Compound; Symmetry; Functional; Longest distance from Rh to its first shell of neighbours [Å]
orthorhombic RhHfP; Pnma; DFT-r2SCAN; 3.060
orthorhombic Cu2AlRh; Pmm2; DFT-r2SCAN; 2.736